Compound	Symmetry	System	Method	Remark	Result
HfZrO4	#7	C_{O}–Ga_{Hf} complex, C1-symmetry defect of charge +1 at a 4-fold coordinated oxygen site, polar orthorhombic structure with alternating (001) layers of hafnium and zirconium	r2SCAN meta-GGA	-	interatomic distance d_C–O from the defect C, averaged over 2 adjacent O atoms 1.476 Å; net integrated spin magnetization 0 Bohr magnetons
Ge(C6H4O2)2(OH)(H2O)⁻ (aq)	-	octahedral, singlet, ligand bound by 4 phenolic O; ligand, in any protonation state: catecholate	ωB97M-V/SMD//B3LYP-D4 with no outer waters	-	intrinsic atomic orbital (IAO) charge of the Ge atom 1.67 e; mean intrinsic atomic orbital charge per catecholate ligand -1.17 e; intrinsic atomic orbital (IAO) charge of the hydroxo ligand -0.52 e; sum of IAO atomic charges over the coordinated water molecule 0.19 e; most positive IAO partial charge among the hydrogen atoms 0.437 e
wurtzite AlN	-	W_{Al}, charge 0, spin 3/2, about Cs symmetry, nucleus: Al with 4 N at 1.88 to 1.90 Å, 3.2 Å from the atom with the most spin	PBEsol on HSE06 geometries	the ground state is unsure; the isotropic part lacks core polarization	isotropic hyperfine parameter a for ²⁷Al 8.74 MHz; ²⁷Al anisotropic hyperfine constant b (A∥ = a + 2b) 0.43 MHz
monoclinic ZrO2	-	Zr_{i}, spin state with total moment 0 μB for defect charge +4 and 1 μB for defect charge +3	DD-r2SCAN	an unsure charge correction; such values missed their lab check	Eem for electron capture at q = +4 (vertical, if radiative) 1.84 eV; vertical photoionization energy for electron emission from charge state +3 3.59 eV
VC	Fm-3m	B trapped at a vacancy of C	RPBE on rescaled r2SCAN geometries	not checked against measurements; run without spin, though r2SCAN would give the crystal moments	log₁₀ cv for 50% B trapping at 100 °C (cv in vacancies per host atom) -9.0; log₁₀ cv for 50% B trapping at 400 °C (cv in vacancies per host atom) -5.0; log₁₀ cv for 50% B trapping at 800 °C (cv in vacancies per host atom) -3.2
pristine β-Ga2O3(010)	-	surface O atom (bonded to Ga, and to Ti of the adsorbate; 0.8 Å above the adsorbate-free surface's top heavy atom) beside the adsorbed product of the step TiCl4 → TiCl3* + Cl*, surface coverage 0.73 nm⁻²	r2SCAN+rVV10	the surface is metastable, as it has a lower form; the product may have lower forms	d_O-Ga 1.82 Å; interatomic distance of the O-Ti bond (substrate to adsorbate) 1.72 Å
interstitial oxygen near the interface between amorphous Al2O3 and the underlying amorphous InGaZnO4	-	0.5 Å into the amorphous InGaZnO4 from interface 2, bonded to 1 O + 1 Zn at charge +2, bonded to 1 Al + 2 In + 1 Zn at charge -2, Fermi level at the VBM of amorphous InGaZnO4, against O2 molecules	HSE06 hybrid DFT	one site in one model; includes a wider rearrangement of the stack; not converged with the cell's size; its depth differs with its charge; not checked against measurements	defect formation energy in charge state -2 4.04 eV
monoclinic HfO2	-	Sn_{Hf}–Ti_{Hf} complex, charge -1, spin 1/2, about C1 symmetry, nucleus: Ti with 7 O at 2.02 to 2.28 Å, part of the defect and with the most spin	HSE06 hybrid DFT	transition-metal guests' couplings missed their lab check; much of the isotropic part may be the PAW potential's error; the orbital term is left out, and may be large	isotropic part of the ⁴⁷Ti hyperfine tensor 43.2 MHz
the gas-phase oxidative addition Ru(Me-amd)2(CO) + Si2H6 → Ru(Me-amd)2(SiH3)2(CO)	-	Me-amd: N,N'-dimethylacetamidinate	ωB97X-D3(BJ)	a species has a lower, rearranged form; the bond is only partly broken in the product	entropy of reaction at 298 K and 1 bar -208.3 J/(mol K); zero-point vibrational energy contribution to the heat of reaction 19.3 kJ/mol
Co(CH2CHCH2)(CO)3* → Co(CH2CHCH)(CO)3* + H* on Co/Si-terminated CoSi(100) with 15.4 H/nm² preadsorbed	-	slab area 1.56 × 10⁻¹⁴ cm² per cell	harmonic transition-state theory on RPBE//rev-vdW-DF2	an adsorbed state may be short-lived; may be too fast, as any rise to the separated fragments isn't counted; the reactant is unbound in this method, so this means little	log10(k1/s⁻¹), forward step, T = 200 °C 6.7; log10(k1/s⁻¹), forward step, T = 300 °C 7.9; log10(k1/s⁻¹), forward step, T = 400 °C 8.7
α-cristobalite SiO2 (101) with silanol number αOH = 4.9 nm⁻² (single silanols)	-	surface O atom (bonded to Si, and to Ru of the adsorbate; 0.3 Å below the adsorbate-free surface's top heavy atom) beside the adsorbed product of the step O-Ru(C5H5)* + H2O + H2O → O-Ru(OH)* + CpH + H2O (earlier: RuCp2 binds at O-H and loses Cp as CpH), surface coverage 0.61 nm⁻²	r2SCAN on r2SCAN+rVV10 geometries	the product may have lower forms	Q_Bader of O (ground state) -1.39 e; final-state Bader charge of O, including the core-hole charge -0.81 e; ground-state μ_spin(O) 0.14 Bohr magnetons; O local spin moment in the core-ionized state 0.04 Bohr magnetons
reaction Co(tmeda)Cl2* → Co(CH3N(CH2)CH2CH2N(CH3)CH3)Cl2* + H* on Si-terminated CoSi2(111) precovered with 5.4 CH3 per nm²	-	1.49 nm² cell, tmeda: tetramethylethylenediamine	r2SCAN+rVV10//rev-vdW-DF2	the same calculation in rev-vdW-DF2 missed its lab check on clean surfaces' barriers; the surface itself rearranges; any barrier to entering the layer is left out	saddle-point energy with respect to the gaseous reactant -0.51 eV
amorphous InZnO_x (In/Zn = 2/1)	-	In atom (with a share of the trapped electrons; neighbours O at 2.11, 2.13, 2.13 and 2.23 Å; nearest metal In at 3.07 Å; 2.0 Å from the defect) at an O vacancy (charge 0; the missing O was bonded to 3 In; nearest metals In at 1.6 Å, In at 2.0 Å, In at 2.1 Å, Zn at 3.6 Å and Zn at 3.6 Å)	r2SCAN meta-GGA	such values missed their lab check, which had only other elements; a learned potential made the glass	¹¹⁵In C_Q -110 MHz; asymmetry ηQ of the quadrupole coupling tensor 0.49
reaction Sc(Me-amd)3* → Sc(Me-amd)2* + Me-amd* on Sc/Si-terminated ScSi(010) (axes c < a < b)	-	Me-amd: N,N'-dimethylacetamidinate	rev-vdW-DF2	this method puts whole depositions too far uphill	reaction energy relative to isolated adsorbed species, without coadsorbate interactions -0.80 eV
β-Si3N4(0001) functionalized with NH2 at 6.0/nm² and NH at 6.0/nm²	-	band of the rock of NH2 bonded to Si (3 modes per cell) at the reacting site before the step N-H* + SiPh(OMe)3 → N-SiPh(OMe)2* + MeOH, computational cell 1.5 nm² in area	r2SCAN+rVV10	not checked against measurements	out-of-plane IR intensity per cell 4.3 km/mol
hydroxylated anatase TiO2(001), with 4.7 terminal OH per nm²	-	Ti atom (in C8H25N4Ti; bonded to 4 N, and to O of the surface) of reacted Ti(NMe2)4 (turned into C8H25N4Ti (with H from the slab, on O)), coverage 0.78 per nm²	r2SCAN+rVV10	the real surface's full reconstruction is left out; other products may be lower	shortest Ti–N bond 1.86 Å; longest Ti-N bond distance 2.21 Å; adsorbate–surface Ti–O bond length 2.14 Å; height z (z = 0 at the top heavy atom of the adsorbate-free surface) 2.1 Å